DFT results

Within r2SCAN+rVV10, C8H12Cl2N6O4 (C2/c, no. 15) is found to have a theoretical bandgap energy of 1.7 eV.
AsBiNi (Pmn21, no. 31) was studied in HSE06, where its theoretical bandgap energy equals 0.0 eV.
Within r2SCAN, O4PSn (P21/c, no. 14) is found to have a theoretical bandgap energy of 4.0 eV.
Within r2SCAN+U, Cs3F5Mn (I4/mcm, no. 140) is found to have a theoretical bandgap energy of 4.3 eV.
BNa2O3Rb (Pmmn, no. 59) was studied in HSE06, where its theoretical bandgap energy equals 4.8 eV.
wurtzite aluminum phosphide (P63mc, no. 186) was studied in HSE06, where its theoretical bandgap energy equals 2.7 eV. Experimentally, AlP (F-43m) has a band gap of 2.45 eV (300 K, indirect).
Within r2SCAN+U, CuO7P2Zn (P-1, no. 2) is found to have a theoretical bandgap energy of 2.6 eV.
C22H20N6NiS4 (P-1, no. 2) was studied in r2SCAN+rVV10, where its theoretical bandgap energy equals 1.2 eV.
Within HSE06, AsCa2PZn (Cmc21, no. 36) is found to have a theoretical bandgap energy of 1.6 eV.
Within HSE06, Fe2NiPt (Pmmm, no. 47) is found to have a theoretical bandgap energy of 0.0 eV.
Within r2SCAN, BCaPt4 (P6/mmm, no. 191) is found to have a theoretical bandgap energy of 0.0 eV.
CsCu2AuS2 (C2/m) was studied in HSE06, where its theoretical bandgap energy equals 2.3 eV.
Within r2SCAN, CaCo2B6 (Immm) is found to have a theoretical bandgap energy of 0.0 eV.
Within r2SCAN+rVV10, Ca4OSb2 (P21/m, no. 11) is found to have a theoretical bandgap energy of 0.9 eV.
Within HSE06, AuS2Y (R-3m, no. 166) is found to have a theoretical bandgap energy of 2.8 eV.
Within HSE06, As2CaCu2Eu (P-3m1, no. 164) is found to have a theoretical bandgap energy of 0.0 eV.
CaNiP2Ru (I-4m2, no. 119) was studied in HSE06, where its theoretical bandgap energy equals 0.0 eV.
Within HSE06, Br7Tl3V (C2, no. 5) is found to have a theoretical bandgap energy of 0.1 eV.
Br6Fr2LaNa (Fm-3m, no. 225) was studied in HSE06, where its theoretical bandgap energy equals 5.5 eV.
Within r2SCAN+U, IrMnO6Sc (P-31c, no. 163) is found to have a theoretical bandgap energy of 0.0 eV.
Within HSE06, manganese(III) arsenate (MnAsO4) (Pnc2, no. 30) is found to have a theoretical bandgap energy of 2.0 eV.
MgCo2O4 (Fd-3m) was studied in HSE06, where its theoretical bandgap energy equals 4.2 eV.
Within HSE06, copper(I) perrhenate (CuReO4) (I41cd, no. 110) is found to have a theoretical bandgap energy of 2.7 eV.
Within HSE06, C6H6N4S4 (C2/c, no. 15) is found to have a theoretical bandgap energy of 4.4 eV.
Within r2SCAN+rVV10, C8H12N2O4 (P-1, no. 2) is found to have a theoretical bandgap energy of 3.3 eV.
potassium dichromate (K2Cr2O7) (C2/c, no. 15) was studied in r2SCAN, where its theoretical bandgap energy equals 3.0 eV.
Cl3HHf (Ima2, no. 46) was studied in HSE06, where its theoretical bandgap energy equals 4.9 eV.
Within r2SCAN, CS2Sc3 (C2/m, no. 12) is found to have a theoretical bandgap energy of 0.0 eV.
Mo9NiSi6 (I-42m, no. 121) was studied in r2SCAN, where its theoretical bandgap energy equals 0.0 eV.
Within HSE06, BiPdTm (F-43m, no. 216) (remark: 4f levels left out) is found to have a theoretical bandgap energy of 0.0 eV.
UHCl6 (P-1) was studied in HSE06, where its theoretical bandgap energy equals 3.6 eV.
Within r2SCAN+rVV10, AlSe3Y6 (P21/m, no. 11) is found to have a theoretical bandgap energy of 0.0 eV.